DFT results

Within r2SCAN, GaNbTi2 (Cmcm) (partner: TiN(001)) is found to have a r2SCAN-calculated adhesion work W_adh at the interface with TiN(001) of 1.81 J/m^2, a W_adh/(2γ_film) on TiN(001) calculated with r²SCAN of 0.43 and an interface energy with TiN(001) (r2SCAN) of 1.80 J/m^2.